Simulation summary

Calculations on W_Hf in Hf2S (space group P-3m1, #164) (1 in 18) with r2SCAN meta-GGA yield a density of states within about 0.4 eV of the Fermi level of 0.401 states/eV per atom.